Computed values

Calculations on GeSi3 (space group C2/m) with r²SCAN yield a formation energy per atom of 0.01 eV/atom.